DFT results

- gaseous GaCl(OMe), name: chloro(methoxo)gallium: ωB97X-D3(BJ) zero-point vibrational energy 1.158 eV, smallest harmonic wavenumber 13 cm⁻¹, max. harmonic vib. freq. 3117 cm⁻¹